formula; method; remark; result; experiment
GaAs(001)–Gd interface; r²SCAN with HSE06 band edges; "this method failed a lab check: a barrier's change between two contacts on one III–V crystal; this method failed a lab check: a barrier's change between two nitrides or other such compounds on Si or Ge; 4f levels left out"; "n-type SBH 0.183 eV; p-type SBH 1.04 eV"; Gd on GaAs: Schottky barrier for electrons = 0.75 eV (film, 1e+16 carriers per cm³, MOCVD-grown GaAs, metal deposited in UHV, I-V)
P4/mmm MnPt(001) on Fm-3m CaSe(100); r²SCAN+rVV10 with HSE06 band edges; this method failed a lab check: a barrier's change between two metals on one substrate; "n-type SBH 1.32 eV; p-type SBH 1.53 eV"; -
monolayer ZrSe₂/Ta₂Se; r²SCAN+rVV10 with HSE06 band edges; this method failed a lab check: a barrier's change between two contacts, against spectra; "n-type SBH 0.205 eV; p-type SBH 0.837 eV"; -
Pm-3m AuZn(110) on F-43m ZnS(110); r²SCAN+rVV10 with HSE06 band edges; this method failed a lab check: a barrier's change between two metals on one substrate; "n-type SBH 1.75 eV; p-type SBH 1.66 eV"; -
Im-3m Ta(100) on P4/nmm AgLaOS(001); r²SCAN+rVV10 with HSE06 band edges; this method failed a lab check: a barrier's change between two metals on one substrate; "n-type SBH -0.0700 eV; p-type SBH 2.46 eV"; -
MnPt(110)/Na₃AgO₂(001) interface; r²SCAN+rVV10 with HSE06 band edges; this method failed a lab check: a barrier's change between two metals on one substrate; "n-type SBH 1.07 eV; p-type SBH 1.23 eV"; -
Ir₂P(100)/In₄Se₃(100) interface; r²SCAN+rVV10 with HSE06 band edges; this method failed a lab check: a barrier's change between two metals on one substrate; "n-type SBH -0.204 eV; p-type SBH 0.828 eV"; -
Fm-3m Ag(110) on Pnma BaCu2S2(101); r²SCAN+rVV10 with HSE06 band edges; this method failed a lab check: a barrier's change between two metals on one substrate; "n-type SBH 1.27 eV; p-type SBH 0.763 eV"; -
monolayer antimonene on Rh(111); r²SCAN+rVV10 with HSE06 band edges; "the sheet didn't stay whole; this method failed a lab check: a barrier's change between two contacts, against spectra"; "n-type SBH 0.981 eV; p-type SBH 0.489 eV"; -
Si(111)–Mo₃Si interface; r²SCAN with HSE06 band edges; -; "n-type SBH 0.625 eV; p-type SBH 0.494 eV"; -
Pd(111)/BaMg₂Sb₂(0001) interface; r²SCAN+rVV10 with HSE06 band edges; this method failed a lab check: a barrier's change between two metals on one substrate; "n-type SBH 0.487 eV; p-type SBH 0.679 eV"; -
P-6m2 MoP(10-10) on P21/c HfO2(11-1); r²SCAN+rVV10 with HSE06 band edges; this method failed a lab check: a barrier's change between two metals on one substrate; "n-type SBH 2.28 eV; p-type SBH 3.39 eV"; -
HoAs(100)/BaO(100) interface, coincidence cell 2; r²SCAN+rVV10 with HSE06 band edges; "this method failed a lab check: a barrier's change between two metals on one substrate; 4f levels left out"; "n-type SBH 1.14 eV; p-type SBH 2.09 eV"; -
Ag(111)/BaS₃(001) interface, coincidence cell 3; r²SCAN+rVV10 with HSE06 band edges; this method failed a lab check: a barrier's change between two metals on one substrate; "n-type SBH 0.727 eV; p-type SBH 1.72 eV"; -
Im-3m Nb(100) on Pna21 ZnSiN2(010); r²SCAN+rVV10 with HSE06 band edges; this method failed a lab check: a barrier's change between two metals on one substrate; "n-type SBH 2.10 eV; p-type SBH 2.78 eV"; -
ZnTe(001)–Sr interface; r²SCAN with HSE06 band edges; "this method failed a lab check: a barrier's change between two contacts on one III–V crystal; this method failed a lab check: a barrier's change between two nitrides or other such compounds on Si or Ge"; "n-type SBH -0.0325 eV; p-type SBH 1.99 eV"; -
Pd(111)/ScNbO₄(110) interface; r²SCAN+rVV10 with HSE06 band edges; this method failed a lab check: a barrier's change between two metals on one substrate; "n-type SBH 1.84 eV; p-type SBH 3.30 eV"; -
TaS₂(0001)/SmSF(001) interface; r²SCAN+rVV10 with HSE06 band edges; "this method failed a lab check: a barrier's change between two metals on one substrate; 4f levels left out"; "n-type SBH 0.910 eV; p-type SBH 1.13 eV"; -
RuAl(100)/Na₃As(101̄0) interface, coincidence cell 3; r²SCAN+rVV10 with HSE06 band edges; this method failed a lab check: a barrier's change between two metals on one substrate; "n-type SBH -0.331 eV; p-type SBH 1.05 eV"; -
ZrO₂(001) (baddeleyite type)–Ta(110) interface; r²SCAN+rVV10 with HSE06 band edges; -; n-type SBH 1.02 eV; -
monolayer GeS/Ag(111); r²SCAN+rVV10 with HSE06 band edges; this method failed a lab check: a barrier's change between two contacts, against spectra; "n-type SBH 0.903 eV; p-type SBH 1.50 eV"; -
CdZnTe₂(001)–Au interface; r²SCAN with HSE06 band edges; "this method failed a lab check: a barrier's change between two contacts on one III–V crystal; this method failed a lab check: a barrier's change between two nitrides or other such compounds on Si or Ge"; "n-type SBH 0.675 eV; p-type SBH 0.801 eV"; -
P63/mmc Hf2S(10-12) on Fm-3m SrTe(100); r²SCAN+rVV10 with HSE06 band edges; this method failed a lab check: a barrier's change between two metals on one substrate; "n-type SBH 0.0524 eV; p-type SBH 2.15 eV"; -
Nb₄AlC₃(0001)/AgGaSe₂(103) interface, coincidence cell 2; r²SCAN+rVV10 with HSE06 band edges; this method failed a lab check: a barrier's change between two metals on one substrate; "n-type SBH 0.141 eV; p-type SBH 1.25 eV"; -
B-type pentoxide-type Ta₂O₅(100)–Ni(001) interface; r²SCAN+rVV10 with HSE06 band edges; -; n-type SBH 0.990 eV; -
CuAl₂(101)/Sr₂Sn(001) interface; r²SCAN+rVV10 with HSE06 band edges; this method failed a lab check: a barrier's change between two metals on one substrate; "n-type SBH 0.428 eV; p-type SBH 0.0994 eV"; -
PtTe(0001)/CaZn₂As₂(0001) interface; r²SCAN+rVV10 with HSE06 band edges; this method failed a lab check: a barrier's change between two metals on one substrate; "n-type SBH 1.37 eV; p-type SBH -0.160 eV"; -
Ti₈C₅(011̄2)/tetragonal GeO₂(100) interface; r²SCAN+rVV10 with HSE06 band edges; this method failed a lab check: a barrier's change between two metals on one substrate; "n-type SBH -0.0757 eV; p-type SBH 3.83 eV"; -
SrPd₂(110)/InGaP₂(112) [zincblende (110)] interface; r²SCAN+rVV10 with HSE06 band edges; this method failed a lab check: a barrier's change between two metals on one substrate; "n-type SBH 1.04 eV; p-type SBH 0.740 eV"; -
CoSi₂(110)/CdTe(110) interface; r²SCAN+rVV10 with HSE06 band edges; this method failed a lab check: a barrier's change between two metals on one substrate; "n-type SBH 0.401 eV; p-type SBH 0.890 eV"; -
P63/mmc C(0001) on Fm-3m RbH(100); r²SCAN+rVV10 with HSE06 band edges; this method failed a lab check: a barrier's change between two metals on one substrate; "n-type SBH 3.38 eV; p-type SBH 0.517 eV"; -
CuAl₂(211)/c-BN(110) interface; r²SCAN+rVV10 with HSE06 band edges; this method failed a lab check: a barrier's change between two metals on one substrate; "n-type SBH 3.02 eV; p-type SBH 2.77 eV"; -